{"compound": "α-cristobalite SiO2(101) surface with 4.9 single silanol groups per nm²", "system": "band of the symmetric Si-C stretch of CH3 bonded to Si (mixed with the symmetric Si-O stretch of O bonded to two Si; motion of the slab's own bonds; one mode per cell) at the reacting site after the step O-H* + SiMe3Cl → O-SiMe2Cl* + CH4, slab model with a cell area of 1.6 nm²", "method": "r²SCAN+rVV10", "remark": "not checked against measurements; the product may have lower forms; less sure, as it couples to atoms that were held", "absolute IR intensity A per cell (E-field perpendicular to the surface) [km/mol]": 2.9}